Li2O, (311) film, about 14 Å thick, with Ag for the outermost Li | rVV10 | calculated direct band gap: 1.071 eV
KGa3 in No. 22, Sn on the Ga site (Sn_Ga) (4-fold site), substitution level 1/18 | r2SCAN | substitutional energy: 0.71 eV
MoPtNi2 in I-4m2, (100) surface, 3.6 Å film | r2SCAN | near-Fermi-level density of states (DOS, window half-width ≈ 0.2 eV): 1.175 states/eV per atom
Hf2B3 in No. 63 | PBEsol | bulk elastic modulus: 232 GPa